We ran GGA-PBEsol on orthorhombic WMoIrRh [Pmmm] and found that its E_form is -0.3 eV atom⁻¹.
When tetragonal CoCu3Al4 [P4/mmm] is calculated with r2SCAN meta-GGA, the lattice parameter a is 2.897 angstrom, the lattice parameter c is 11.93 angstrom, the theoretical density is 5.928 g cm⁻³ and the mean NN distance is 2.514 angstrom.